DFT results

With r2SCAN, we obtain for Au4 In1 La2 Si3 in P-4m2, #115 a G of 38.3 GPa, a modulus of elasticity of 103 GPa, a Poisson's ratio σ of 0.34, a ρ_calc of 10.1 g cm⁻³, a B of 106 GPa and a Ranganathan–Ostoja-Starzewski anisotropy index of 0.61.

With r2SCAN+rVV10, we obtain for alpha-AuSe in C2/m a G of 14.9 GPa, a modulus of elasticity of 39.4 GPa, a Poisson's ratio σ of 0.33, a ρ_calc of 9.75 g cm⁻³, a B of 33.3 GPa and a Ranganathan–Ostoja-Starzewski anisotropy index of 8.5.